Calculated properties

decomposition of surface-bound CHNH to surface-bound CH and NH on silicon-terminated Mo3Si(110)
functional: rev-vdW-DF2
C–N distance in the transition state, breaking bond: 1.99 Å
transition-state imaginary-mode wavenumber with immobile slab atoms, sign dropped: 513 cm⁻¹
net Bader charge of the adsorbate at the transition state: -1.89 e
zero-point energy contribution to the forward activation barrier: -0.09 eV